Calculated properties

Calculations on In$_{4}$TeSe$_{2}$S [Pm, No. 6] with MACE-MPA-0+D3(BJ) (machine-learned potential) yield a shear modulus (Hill average) of 13.20 GPa, a Young's modulus (Hill average) of 33.30 GPa, a highest zone-centre vibration of the computed cell of 254.3 cm⁻¹, an energy of mixing from In4Se3S and In4Te3S in the Pm structure of 6.172 meV/atom and a Poisson's ratio (Hill average) of 0.261.
With r2SCAN, we obtain for Zn3SSeTe [P3m1] a calculated widest gap near the Fermi level of 0.783 eV and a calculated gap between filled and empty levels of 0.783 eV.
With r2SCAN, we obtain for a B dopant on a C site (site 3 of 3) in Hf$_{3}$W$_{3}$C$_{5}$ [Cm, No. 8] (20% B doping) a density of states within about 0.4 eV of the Fermi level of 0.274 states/eV per atom.
Calculations on CoPtAl$_{2}$ (010) [Pmc2$_{1}$, No. 26] (film thickness 5.2 Å) with PBE (remark: doubtful: it includes the strain energy of another functional's geometry) yield a surface energy of 1.63 J/m².
With PBE, we obtain for MgZnO$_{2}$ (11$\bar{2}$0) [P3m1, No. 156] (film thickness 9.8 Å) an ionization potential of 5.73 eV.
Calculations on a Ga dopant on a Si site in Mg$_{2}$SiGeO$_{6}$ [R3, No. 146] (1 out of 4) with r2SCAN yield a lattice constant a of 4.881 Å, a lattice constant c of 13.67 Å, a mean distance from the doped site to its 6 nearest neighbours of 1.971 Å and a change in volume per atom of 2.089 %.
Calculations on Na$_{6}$ZnSn$_{2}$ (010) [C2/m, No. 12] (film thickness 8.1 Å) with PBEsol yield a density of states within about 0.2 eV of the Fermi level of 0.380 states/eV per atom.
Calculations on CdZn$_{4}$Te$_{5}$ (100) [I$\bar{4}$m2, No. 119] (film thickness 6.6 Å) with PBEsol (remark: doubtful: it includes the strain energy of another functional's geometry) yield a surface energy of 0.33 J/m².
Calculations on InCu3O2 [R-3m] with PBEsol yield a density of states within about 0.4 eV of the Fermi level of 0.114 states/eV per atom.
Calculations on HfZrO$_{4}$ (010) [Pmmn, No. 59] (film thickness 7.1 Å) with PBEsol yield an ionization potential of 5.84 eV.
Calculations on SnGeS$_{2}$Se$_{2}$ [P2$_{1}$/m, No. 11] with LDA (remark: doubtful: the gap is so narrow that the bands may be inverted) yield a hole mass (harmonic mean over directions) of 0.523 m_e.
With PBEsol, we obtain for In$_{2}$GaAl$_{3}$P$_{3}$As$_{3}$ (010) [Cm, No. 8] (film thickness 6.1 Å) an electron affinity of 4.82 eV.